B20 NiSi (P213), (001) surface, 4.5 Å film | LDA | work function φ 4.87 eV; vs observed: NiSi (Pnma): work function = 4.82 eV
orthorhombic bismuth niobium oxide (BiNbO<sub>4</sub>) (Pnna), antimony incorporated on the bismuth sublattice, sublattice concentration 1/8 | PBEsol | lattice constant a 5.678 Å | b lattice parameter 11.69 Å | cell parameter along the c axis 4.986 Å | ⟨d⟩ from the doped site to its 4 NNs 2.112 Å | relative change in volume per atom -0.154 %
tetragonal HfTiCN (P4/mmm), neutral missing titanium atom, 32-atom supercell, -1% in-plane biaxial strain, (001)-oriented in the ordered crystal's frame | PBE | density of states within about 0.4 eV of the Fermi energy 0.241 states/eV per atom
CdPbSTe (R3m), Al substituting for Pb, 1 in 7 | optB88-vdW (remark: doubtful) | substitution energy -0.29 eV
monoclinic copper indium aluminum oxide (Cu<sub>3</sub>In<sub>2</sub>AlO<sub>6</sub>) (C2/m), (100) face, 14.3 Å thin film | PBE | γ<sub>surf</sub> 1.59 J m-2
monoclinic ZrSiC<sub>2</sub> (Cm) | r2SCAN+rVV10 | enthalpy of formation -0.17 eV per atom
ZrHfSeO<sub>5</sub>, freestanding sheet | PBE (remark: doubtful) | ionisation energy 4.88 eV
Na6AsPS8 (P-4) | PET-OMat-S+D3(BJ) (machine-learned potential) (remark: doubtful: the cell and its end members may not have kept one structure) | mixing energy relative to Na<sub>3</sub>PS<sub>4</sub> and Na<sub>3</sub>AsS<sub>4</sub> in the P-421c structure 0.661 meV/atom